Task: estimate the DFT (PBEsol) result for Li3AgHg2Si2Se8 (P1, no. 1).
Answer: mean electron mass 0.17 electron masses

Q: What does r2SCAN+D3(BJ) give for V2Se3SH2 (Pm, no. 6) (remark: doubtful)?
A: The mean electron mass is 0.86 electron masses.

Q: What does hybrid DFT (HSE06) give for ordered CaSe0.8Te0.2 (I4/m, no. 87) (remark: doubtful)?
A: The mean electron mass is 0.37 electron masses.

Q: What does DFT (r2SCAN) give for Rb2YScS4 (P-3m1, no. 164)?
A: The mean electron mass is 0.80 electron masses.

Q: What does DFT (r2SCAN) give for Pb2Bi2AsPO10 (P1, no. 1)?
A: The mean electron mass is 0.64 electron masses.

Task: estimate the rVV10 result for a two-dimensional crystal of Cu2TeBr6 (R-3, no. 148) (1-layer).
Answer: mean electron mass 0.34 electron masses

Task: estimate the DFT (r2SCAN) result for ordered Cs0.5Rb1.5PdH2 (Amm2, no. 38).
Answer: mean electron mass 0.37 electron masses

Task: estimate the DFT (PBEsol) result for Cs2AsP2 (C2/m).
Answer: mean electron mass 0.54 electron masses

Q: What does TM give for RbKPtTe2 (Imm2, no. 44)?
A: The mean electron mass is 0.41 electron masses.

Task: estimate the N12 result for Sr5PbTe6 (P-31m, no. 162).
Answer: mean electron mass 0.79 electron masses

Task: estimate the r2SCAN+D3(BJ) result for a two-dimensional crystal of YZnPS (R-3m, no. 166) (2L).
Answer: mean electron mass 0.30 electron masses

Q: What does DFT (r2SCAN) give for ordered In0.75Ga0.25P0.75Sb0.25 (Amm2, no. 38)?
A: The mean electron mass is 0.06 electron masses.